Calculated properties

PBEsol gives ZrRuN2 [R-3m] (remark: without LO-TO splitting) an ω_max(Γ) of 601 cm⁻¹.